Simulation summary

Au₂PtCa₅ (Pbam, No. 55); r2SCAN; electrons per atom (filled shells, Pt 5d) 9.6; band centre from the Fermi level (filled shells, Pt 5d) -3.20 eV; electrons per atom (filled shells, Au 5d) 9.9; band centre from the Fermi level (filled shells, Au 5d) -4.75 eV